| formula | space group | method | V/N [Å³ per atom] |
|---|---|---|---|
| PtZnGe | F-43m | r²SCAN | 17.3 |